Simulation summary

| Formula | Symmetry | Method | Remark | Magnetization M [μ_B/atom] | lab value |
|---|---|---|---|---|---|
| L10 AgAu | - | r²SCAN | - | 0.00 | - |
| Ni2TeO6 | P42/mnm | r²SCAN+U | the magnetic order is undecided | 0.22 | - |
| LiOs7Pd2 | P-6m2, #187 | GGA-PBE | - | 0.00 | - |
| Tl3TaS4 | P-43m | r²SCAN | - | 0.00 | - |
| U2RuC2 | I4/mmm | r²SCAN | - | 0.00 | - |
| OsC3O3I3 | P-1, #2 | r²SCAN+rVV10 | - | 0.00 | - |
| Th(PO4)I | Pca21 | r²SCAN+rVV10 | - | 0.00 | - |
| GdIr2 | Fd-3m, #227 | r²SCAN | - | 2.34 | saturation moment per atom = 2.3 μB (MgCu2 type, 0 K) |
| Mo2RuB2 | Pnnm, #58 | r²SCAN | - | 0.00 | - |
| Na6ZnO4 | P63mc, #186 | r²SCAN | - | 0.00 | - |
| Ta4CN3 | P63/mmc, #194 | r²SCAN | - | 0.00 | - |
| Tl2MnCl6 | I-4, #82 | r²SCAN+U | - | 0.00 | - |
| CeOs4B4 | P42/nmc, #137 | r²SCAN | - | 0.00 | - |
| LiY2S2F3 | P4mm | r²SCAN | - | 0.00 | - |
| Zr2CuH2 | I4/mmm | r²SCAN | - | 0.00 | - |
| LiNbO3 (lithium niobate) | Cmcm, #63 | r²SCAN+rVV10 | - | 0.00 | - |
| Pb2FeIF6 | P321, #150 | r²SCAN+U | - | 0.00 | - |
| Tm2Ir3Cu | R-3m | r²SCAN | 4f moments left out | 0.00 | - |
| PbHfF7 | P1, #1 | r²SCAN | - | 0.00 | - |
| LuAgOSe | Ibca, #73 | r²SCAN+rVV10 | - | 0.00 | - |
| Co2BeSi2 | P-4c2 | r²SCAN | - | 0.00 | - |
| TaNiIr2 | Ama2, #40 | r²SCAN | - | 0.06 | - |
| UMo2Ir9 | R-3m, #166 | r²SCAN | - | 0.00 | - |
| TlSe-type thallium indium ditelluride | - | HSE | - | 0.00 | - |
| RbBi2F7 | C2 | r²SCAN+rVV10 | - | 0.00 | - |
| Li6Ca2N | P4/mmm, #123 | r²SCAN+rVV10 | - | 0.00 | - |
| Yb3CdIn2 | P-3m1, #164 | r²SCAN | - | 0.00 | - |
| LaPdCd2 | Cmcm, #63 | r²SCAN | - | 0.00 | - |
| Ca2Mn3Fe | C2, #5 | r²SCAN | - | 0.00 | - |
| MnP4O11 | P-1, #2 | r²SCAN+U | the magnetic order is undecided | 0.00 | - |
| Fe2NiB | Pnma | r²SCAN | - | 1.30 | - |
| Ba3GaSiH5 | R3m, #160 | r²SCAN | - | 0.00 | - |